Simulation summary

PBEsol predicts that anatase TiO2:La,H (2 La replacing Ti, 2 interstitial H, 8-formula-unit cell) (lowest arrangement found, stress-free, space group P-1, the ideal anatase cell's axes a ≤ b) (remark: the same calculation in r2SCAN+rVV10 missed its lab check; the anatase cell is partly reconstructed) has a soft-mode frequency ωs in the a direction of 245 1/cm, a frequency of the soft mode polarized along b of 229 1/cm, a soft phonon frequency for polarization along c of 149 1/cm, a soft-mode share of the a-axis lattice permittivity of 0.19, a ratio of the soft-mode dielectric strength to the ionic permittivity along b of 0.30 and a fraction of the c-axis ionic permittivity due to the soft mode of 0.23. r2SCAN+rVV10 gives perovskite-phase CaTiO3 with Zr occupying 7 of the Ti sites in 8 formula units (one quasi-random cell, stress-free, space group P-1, pseudocubic axes a ≤ b ≤ c) (remark: this method missed its lab check) a soft-mode frequency ωs in the a direction of 64 1/cm, a frequency of the soft mode polarized along b of 104 1/cm, a soft phonon frequency for polarization along c of 104 1/cm, a soft-mode share of the a-axis lattice permittivity of 0.13, a ratio of the soft-mode dielectric strength to the ionic permittivity along b of 0.19 and a fraction of the c-axis ionic permittivity due to the soft mode of 0.22. LDA predicts that perovskite SrHfO3 with 2 La substituting for Sr and 1 Sr vacancy per 8 formula units (lowest arrangement found, stress-free, space group Pm, pseudocubic axes a ≤ b ≤ c) (remark: the same calculation in r2SCAN+rVV10 missed its lab check) has a soft-mode frequency ωs in the a direction of 91 1/cm, a frequency of the soft mode polarized along b of 131 1/cm, a soft phonon frequency for polarization along c of 223 1/cm, a soft-mode share of the a-axis lattice permittivity of 0.12, a ratio of the soft-mode dielectric strength to the ionic permittivity along b of 0.13 and a fraction of the c-axis ionic permittivity due to the soft mode of 0.11. r2SCAN+rVV10 predicts that perovskite BaTiO3 with 1 Y for Ti and 1 F for O in 8 formula units (lowest arrangement found, stress-free, space group P1, pseudocubic axes a ≤ b ≤ c) (remark: this method missed its lab check; the cell is polar, so this may be a frozen ferroelectric's response) has a soft-mode frequency ωs in the a direction of 152 1/cm, a frequency of the soft mode polarized along b of 156 1/cm, a soft phonon frequency for polarization along c of 149 1/cm, a soft-mode share of the a-axis lattice permittivity of 0.16, a ratio of the soft-mode dielectric strength to the ionic permittivity along b of 0.19 and a fraction of the c-axis ionic permittivity due to the soft mode of 0.18. LDA predicts that perovskite CaTiO3 with 1 Sc for Ti and 1 F for O in 8 formula units (lowest arrangement found, stress-free, space group P1, pseudocubic axes a ≤ b ≤ c) (remark: the same calculation in r2SCAN+rVV10 missed its lab check; functionals disagree on how polar it is; the cell is polar, so this may be a frozen ferroelectric's response) has a soft-mode frequency ωs in the a direction of 110 1/cm, a frequency of the soft mode polarized along b of 69 1/cm, a soft phonon frequency for polarization along c of 69 1/cm, a soft-mode share of the a-axis lattice permittivity of 0.16, a ratio of the soft-mode dielectric strength to the ionic permittivity along b of 0.39 and a fraction of the c-axis ionic permittivity due to the soft mode of 0.46. PBEsol gives rutile TiO2 with 1 Al for Ti and 1 interstitial H in 8 formula units (lowest arrangement found, (101) film clamped to the lattice of RuO2, space group P1, the ideal rutile cell's axes) (remark: the same calculation in r2SCAN+rVV10 missed its lab check; for one orientation of the dopants; r2SCAN+rVV10 missed a lab check of how strain shifts anatase's soft mode; undoped rutile TiO2 comes out much too soft) a soft-mode frequency ωs in the a direction of 48 1/cm, a frequency of the soft mode polarized along b of 48 1/cm, a soft phonon frequency for polarization along c of 98 1/cm, a soft-mode share of the a-axis lattice permittivity of 0.32, a ratio of the soft-mode dielectric strength to the ionic permittivity along b of 0.23 and a fraction of the c-axis ionic permittivity due to the soft mode of 0.50. r2SCAN+rVV10 gives an anatase TiO2 supercell of 8 formula units with 2 In substituting for Ti and 2 F for O (lowest arrangement found, stress-free, space group P-421m, the ideal anatase cell's axes a ≤ b) (remark: this method missed its lab check) a soft-mode frequency ωs in the a direction of 156 1/cm, a frequency of the soft mode polarized along b of 156 1/cm, a soft phonon frequency for polarization along c of 174 1/cm, a soft-mode share of the a-axis lattice permittivity of 0.14, a ratio of the soft-mode dielectric strength to the ionic permittivity along b of 0.14 and a fraction of the c-axis ionic permittivity due to the soft mode of 0.32. LDA gives a rutile TiO2/HfO2 (001) superlattice (2 and 2 cation planes in turn, stress-free, space group P-421m, the ideal rutile cell's axes a ≤ b) (remark: the same calculation in r2SCAN+rVV10 missed its lab check; functionals give different space groups; undoped rutile TiO2 comes out much too soft) a soft-mode frequency ωs in the a direction of 83 1/cm, a frequency of the soft mode polarized along b of 83 1/cm, a soft phonon frequency for polarization along c of 236 1/cm, a soft-mode share of the a-axis lattice permittivity of 0.16, a ratio of the soft-mode dielectric strength to the ionic permittivity along b of 0.16 and a fraction of the c-axis ionic permittivity due to the soft mode of 0.92.